N5 Ta3 (No. 63), element: N, hole: whole by r²SCAN, with a whole hole → energy of the first inflection in the nitrogen K-edge XANES in the full core-hole (FCH) approximation 397.4 eV, N K-edge first-peak energy with a full core hole 398.3 eV, N K-edge XANES first-peak cross section (full core hole) 1.354 Mb, energy of the strongest N K-edge peak (full core hole) 402.8 eV
Mg1 N5 Ti4 (No. 87), element: N, hole: whole by r²SCAN, with a whole hole → energy of the first inflection in the nitrogen K-edge XANES in the full core-hole (FCH) approximation 397.0 eV, N K-edge first-peak energy with a full core hole 398.4 eV, N K-edge XANES first-peak cross section (full core hole) 1.316 Mb, energy of the strongest N K-edge peak (full core hole) 408.2 eV